We ran r2SCAN on the NaHgSe (010) surface (space group C2/m, No. 12) (5.4 Å slab) and found that its ionization potential is 5.03 eV.

When the CaPdSeO6 (11-20) surface (space group P312, No. 149) (10.0 Å slab) is calculated with r2SCAN, the ionization potential is 6.51 eV.

We ran r2SCAN on the ScCuOS (101) surface (space group P4/nmm, No. 129) (6.6 Å slab) and found that its ionization potential is 4.33 eV.

When the (001) surface of Ca3VN3 (space group Cmcm) (5.0 Å film) is calculated with PBEsol, the ionization potential is 2.95 eV.

When the GaAl4AsSb4 (010) surface (space group Imm2, No. 44) (10.7 Å slab) is calculated with r2SCAN+rVV10, the ionization potential is 5.07 eV.

We ran rev-vdW-DF2 on a two-dimensional (2D) nanosheet of HfZrS2Se2 (space group C2/m, No. 12) (number of layers: 5) and found that its ionization potential is 6.05 eV.

We ran HISS on Nb incorporated on the Zr sublattice in a sheet of Hf2ZrS4Se2 (substitution level 1/4) and found that its ionization potential is 6.78 eV.

When the (010) surface of Sr5SnSe6 (space group C2/m) (13.1 Å film) is calculated with LDA, the ionization potential is 3.44 eV.

We ran HISS on the GaAl3As3Sb (11-20) surface (space group P3m1, No. 156) (8.2 Å slab) and found that its ionization potential is 5.82 eV.

When the K2NaNbSe4 (001) surface (space group I-42m, No. 121) (10.9 Å slab) is calculated with TASK, the ionization potential is 5.55 eV.

We ran r2SCAN on the BaSF (100) surface (space group C2/m, No. 12) (8.8 Å slab) and found that its ionization potential is 3.28 eV.

We ran HSEsol+SOC on the AgVF6 (100) surface (space group C2/m, No. 12) (7.8 Å slab) and found that its ionization potential is 8.71 eV.

We ran SG4 on the CdSbO2Cl (110) surface (space group P21/m, No. 11) (13.2 Å slab) and found that its ionization potential is 6.14 eV.

We ran HSEsol on the CuGaOS (001) surface (space group P21/c, No. 14) (5.9 Å slab) and found that its ionization potential is 6.74 eV.

We ran HSE06 on the BaCaCdAsBi (110) surface (space group Cmc21, No. 36) (8.9 Å slab) and found that its ionization potential is 3.54 eV.

When the CdHgZn2Te4 (010) surface (space group Cm, No. 8) (6.6 Å slab) is calculated with PBEsol, the ionization potential is 5.33 eV.